When Ru at an interstitial site in B-tantala is calculated with r2SCAN with HSE06 band edges (remark: a lower state may be missing; less sure for a partly filled d or f shell; an unsure finite-size correction; a charge may not be stable; the host's gap is unsure), the (4+/3+) level relative to the valence band maximum is 2.01 eV and the (4+/3+) level's depth below the conduction band minimum is 2.73 eV.
When an extra In atom in amorphous Si2N2O (mean over cells' lowest sites) is calculated with DFT (r2SCAN) (remark: not checked against measurements; a learned potential made the glass; the guest binds to a flaw of the glass in some cells; inside a band), the (3+/2+) level relative to the valence band maximum is -0.42 eV and the (2+/+) level relative to the valence band maximum is -0.03 eV.
When Y on Si's site in zinc-blende GeSi in F-43m is calculated with hybrid DFT (HSE06) (remark: not converged with the cell's size; a charge may not be stable; not checked against measurements), the (+/0) level relative to the valence band maximum is 0.25 eV, the (+/0) level's depth below the conduction band minimum is 0.84 eV, the (0/-) level relative to the valence band maximum is 0.35 eV and the (0/-) level's depth below the conduction band minimum is 0.75 eV.
We ran hybrid DFT (HSE06) on Si at an interstitial site in cubic cadmium sulphide in F-43m (remark: a lower state may be missing; the guest may have taken a host atom's site; this method missed its lab check) and found that its (4+/2+) level relative to the valence band maximum is 1.07 eV, its (4+/2+) level's depth below the conduction band minimum is 1.04 eV, its (2+/0) level relative to the valence band maximum is 1.86 eV and its (2+/0) level's depth below the conduction band minimum is 0.24 eV.
We ran r2SCAN with HSE06 band edges on Re on Ti's site in anatase TiO2 in I41/amd (remark: spin-orbit coupling matters here, and is left out; less sure for a partly filled d or f shell; the host's gap is unsure) and found that its (3+/2+) level relative to the valence band maximum is 2.28 eV, its (3+/2+) level's depth below the conduction band minimum is 1.35 eV, its (2+/+) level relative to the valence band maximum is 2.63 eV, its (2+/+) level's depth below the conduction band minimum is 1.00 eV, its (+/0) level relative to the valence band maximum is 2.93 eV and its (+/0) level's depth below the conduction band minimum is 0.70 eV.
When an Y-for-Ge substitution in rutile germania in P4_2/mnm (global-minimum configuration found for each charge state) is calculated with hybrid DFT (HSE06) (remark: not checked against measurements), the (0/-) level relative to the valence band maximum is 0.31 eV, the pressure coefficient of the energy separation from the VBM up to the (0/-1) level is -1 meV/GPa and the pressure coefficient of the energy separation from the (0/-1) level up to the CBM is 54 meV/GPa.
When a Ru-for-B substitution in cubic boron arsenide in F-43m is calculated with r2SCAN with HSE06 band edges (remark: less sure for a partly filled d or f shell), the (+/0) level relative to the valence band maximum is 1.00 eV, the (+/0) level's depth below the conduction band minimum is 0.83 eV, the (0/-) level relative to the valence band maximum is 1.56 eV and the (0/-) level's depth below the conduction band minimum is 0.27 eV.
We ran DFT (r2SCAN) on O at an interstitial site in amorphous In-Zn oxide (In:Zn = 1:5 at. ratio) (average over sites) (remark: a learned potential made the glass; not checked against measurements, and a related check on crystals missed) and found that its (0/2-) level relative to the valence band maximum is 0.35 eV.
When Er on Mo's site in 2H-MoS2 in P63/mmc is calculated with DD-RSH-CAM (remark: the carriers may be the host's own; this method missed its lab check; 4f levels left out), the (-/2-) level relative to the valence band maximum is 0.86 eV and the (-/2-) level's depth below the conduction band minimum is 0.60 eV.
We ran DD-PBE0 on r2SCAN geometries on an extra Rh atom in hydrogenated amorphous silicon carbide (SiC:H) with 42% H (averaged over cells with only the lowest-energy site of each counted) (remark: not checked against measurements; the glass is a bond-switching model; a charge between them is left out, as it didn't stay on the guest) and found that its (3+/+) level relative to the valence band maximum is 0.09 eV.
When As on Si's site in β-Si3N4 in P63/m (in its lowest form at each charge) is calculated with hybrid DFT (HSE06) (remark: not checked against measurements), the (-/3-) level relative to the valence band maximum is 4.92 eV, the pressure coefficient of the energy separation from the VBM up to the (-1/-3) level is 13 meV/GPa and the pressure coefficient of the energy separation from the (-1/-3) level up to the CBM is 1 meV/GPa.
We ran r2SCAN+rVV10 on r2SCAN geometries on an interstitial Mg atom in phosphosilicate glass with P/Si ratio 1/8 (averaged over cells with only the lowest-energy site of each counted) (remark: not checked against measurements; the glass is a bond-switching model) and found that its (2+/0) level relative to the valence band maximum is 2.55 eV.